With r2SCAN+rVV10 on rescaled rev-vdW-DF2 geometries, we obtain for inward diffusion of N at the Mo(100) surface (the most weakly bound atom of an adsorbed layer of 5.0 N atoms/nm² (4 per cell), with the others left on the surface, from its most stable site up to 2.15 Å deep to that 2.15 to 4.3 Å deep) (remark: not checked against measurements) an overall barrier (without zero-point energy) of 1.89 eV. Calculations on the reaction O-H* + Co(acac)3 → O-Co(acac)2* + Hacac (first ligand exchange) on hydroxylated α-cristobalite SiO2(101) with 4.9 single silanols per nm² (slab model with a 1.63 nm² lateral cell) with RPBE//r2SCAN+rVV10 (remark: r2SCAN+rVV10 missed its lab check on barriers; the saddle may be that of another motion) yield an overall barrier (largest rise from any state to a later one, desorption included) of 1.64 eV. Calculations on the ligand transfer F* + Al(CH3)3 → CH3* + AlF(CH3)2, which hands CH3 to a top Hf atom (originally bonded to 6 F; already with 2 CH3 in place of as many F) on HfF4 (100) (periodic surface cell, 1.52 nm² in area) with r2SCAN+rVV10 (remark: this method missed its lab check on barriers; a higher saddle may lie on the way; a lower path may exist; the barrier may be largely the molecule's release from another site; the ligand ends on another atom; the product has a lower form; the saddle covers only part of the step; the saddle may be that of another motion) yield an overall barrier (largest rise from any state to a later one, desorption included) of 2.78 eV. Calculations on the ligand transfer F* + Al(CH3)3 → CH3* + AlF(CH3)2, which hands CH3 to a top Hf atom (originally bonded to 5 F and 3 O) on fluorinated m-HfO2(-111), F areal density 18.3 × 10¹⁴ cm⁻² (periodic surface cell, 1.31 nm² in area) with r2SCAN+rVV10 (remark: this method missed its lab check on barriers; a higher saddle may lie on the way; a more strongly bound state lies off this path; the starting site has a lower form; the surface is metastable, as it has a lower form) yield an overall barrier (largest rise from any state to a later one, desorption included) of 1.50 eV.